Calculated properties

Ti3Te [No. 221] by r²SCAN -> volume 17.6 A^3/atom
GeSi7 [P3m1], -0.5% biaxial strain in the (10-10) plane by r²SCAN -> volume 20.2 A^3/atom